Simulation summary

formula	space group	system	functional	result
W2V3	Fmmm	-	DFT-LDA	electronic DOS in a window of about ±0.2 eV centered on the Fermi energy 1.000 states/eV per atom
ScLaPt2Al2	P-3m1, #164	-	r²SCAN	electronic DOS in a window of about ±0.2 eV centered on the Fermi energy 0.693 states/eV per atom
CoZnSi	P21/m, #11	-	GGA-PBEsol	electronic DOS in a window of about ±0.2 eV centered on the Fermi energy 0.445 states/eV per atom; G_Hill 69.93 GPa; Young's modulus E in the Hill approximation 178.8 GPa; Poisson's ratio ν_H in the Hill approximation 0.278; isotropic aggregate V_P 5.990 km/s; polycrystalline transverse sound velocity 3.321 km/s
MoS3	Imma, #74	+1% biaxial strain in the (001) plane	GFN1-xTB (tight binding)	electronic DOS in a window of about ±0.2 eV centered on the Fermi energy 0.500 states/eV per atom; E(ε) − E(0) 1.649 meV per atom; mean in-plane normal stress in the tension-positive convention 1.574 GPa